Simulation summary

At the r²SCAN (VASP, relaxed, spin orbit: False) level, Sb for Ge in plane 2 (site 3, with 4 Si as neighbours) at a contact of amorphous Ti0.50(Si,Ge)0.50 on Si0.5Ge0.5, sample 15 shows a dopant segregation energy referenced to the bulk of -0.844 eV, an electron SBH shift of -0.446 eV and a volume increase due to the dopant of 4.79 Å3.
According to r²SCAN (VASP, relaxed), P for Si in plane 3 (site 1, with 4 Si as neighbours) at a contact of amorphous Ti0.50Si0.50 on Si, sample 3 has a dopant segregation energy referenced to the bulk of -0.206 eV, an electron SBH shift of -0.0867 eV and a volume increase due to the dopant of 4.22 Å3.
According to r²SCAN (VASP, relaxed, force limit: 0.01), substitutional Se on Si site 1 (2 Ge and 2 Si neighbors) in layer 5 of the a-Ti0.50(Si,Ge)0.50/Si0.5Ge0.5 interface (sample 2) has a dopant segregation energy referenced to the bulk of -0.281 eV, an electron SBH shift of -0.509 eV and a volume increase due to the dopant of 8.15 Å3.
At the HSE06 (VASP, unrelaxed) level, wide sample 1 of the Si0.5Ge0.5/amorphous Ti0.50(Si,Ge)0.50 interface with Ga in place of Si at site 1 of layer 3 (surrounded by 2 Ge and 2 Si) shows a dopant segregation energy referenced to the bulk of -0.306 eV and an electron SBH shift of 0.326 eV.